DFT results

Crystal  Space group  Case  Functional  Surface energy per unit area [J/m2]
Ag26ZnF27  Fm-3m  (100) surface  DFT-r2SCAN  0.36
AlFe₃Si₂  P3̄m1  (101̄2) slab, nonmagnetic calculation  DFT-r2SCAN  2.46
Hf₈ON₂  C2/m  (111̄) slab  r2SCAN+rVV10  2.49
Heusler InAg₂La  -  (211) slab  DFT-r2SCAN  0.99
Sc2CoZn  P4/mmm  (001) surface  DFT-r2SCAN  1.46
Pd₄GeAs₃  Pm  (001) slab  DFT-r2SCAN  0.55
zirconium dodecaboride (ZrB₁₂)  Fm3̄m  (111) slab  DFT-r2SCAN  3.00
L-Ta₃LiO₈  -  (101) slab  DFT-r2SCAN  1.15
AlSr₃Sb₃  Cmce  (100) slab  DFT-r2SCAN  0.39
In₂Ag₂SiS₆  Cc  (110) slab  DFT-r2SCAN  0.35
1:2 ordered perovskite barium magnesium tantalum oxide  -  (112̄1) slab  DFT-r2SCAN  1.23
MoBaSiO₆  Fddd  (100) slab  DFT-r2SCAN  0.59
Hf6RuPb2  P-62m  (10-10) surface  DFT-r2SCAN  1.41
half-Heusler lithium zinc arsenide  F4̄3m  (110) slab  DFT-r2SCAN  0.58
AlCuSeS  I2₁2₁2₁  (102) slab  r2SCAN+rVV10  0.74
Al₄Fe₃Mn₂  P3̄m1  (101̄2) slab  DFT-r2SCAN  1.85